DFT results

DFT-r2SCAN predicts that the Cl_Se defect (site 1 of 2) in ScMgSe2 (R3m, No. 160) (site fraction 1/14) has an average DOS within approximately ±0.4 eV of the Fermi level of 0.500 states/eV per atom.

r2SCAN+rVV10 predicts that Ge substituting for B in RbBC4N4 (I41/a) (1 in 4) has a cell spin magnetic moment of 1 Bohr magnetons.